We ran DFT-PBEsol on the (11-20) surface of NaBiF4 (R-3m) (8.2 Å film) and found that its electron affinity is 2.40 eV.

When Mg on the Sn site (MgSn) in Si₂GeSn (P3m1) (25% Mg) is calculated with DFT-PBEsol, the density of states N(E) averaged over approximately E_F ± 0.4 eV is 0.192 states/eV per atom.

We ran DFT-PBE on indium monophosphide (InP) (P4/nmm) (remark: doubtful) and found that its density of states N(E) averaged over approximately E_F ± 0.4 eV is 0.297 states/eV per atom.

When the neutral Ga vacancy (VGa) (site 4 of 4) in Ga₂AlAs₃ (P1) (24-atom cell, from the pure elements) is calculated with PBE+D3 (remark: doubtful: it includes the strain energy of another functional's geometry), the formation energy E_f is 3.13 eV.

We ran DFT-r2SCAN on Hg₃ZnCdSeTe₄ (Cm) and found that its heat of formation is -0.36 eV atom⁻¹.

When a neutral Te vacancy (site 3 of 4) in Pt3Se2Te4 (Cm) (27-atom cell) is calculated with r2SCAN+rVV10 (remark: doubtful: the average over energy may be far from the value at the Fermi level itself, and can even change the other way), the density of states N(E) averaged over approximately E_F ± 0.4 eV is 0.346 states/eV per atom.

When N on the C site (NC) (next to 3 Hf and 3 W) in Hf₂W₂C₃ (R3̄m) (1 in 12) is calculated with r2SCAN+SOC, the density of states N(E) averaged over approximately E_F ± 0.4 eV is 0.418 states/eV per atom.

We ran SevenNet-0 (machine-learned potential) on Fe3Ni4 (C2/m) (remark: without LO-TO splitting) and found that its highest Γ-point phonon frequency is 268 cm-1.